Calculations on neutral silicon on the carbon site (site 3 of 6) in PbSi5C6 (Pm, no. 6) (24-atom cell, from the pure elements) with r²SCAN yield an E_f of 4.17 eV.